Simulation summary

When CoRh3Sb8 in P1, triclinic is calculated with r²SCAN, the ΔE_mix vs. P21/c RhSb2 and P21/c CoSb2 is 6.738 meV atom⁻¹.